First-principles data

the gas-phase reaction CuI → Cu + I was studied in a collision-limit estimate on r2SCAN-D4//PBE0-D3(BJ) with Lindemann falloff (remark: not checked against measurements), where its log k upper limit (base 10, k in s⁻¹) at 300 °C and 100 Pa N2 equals -18.1.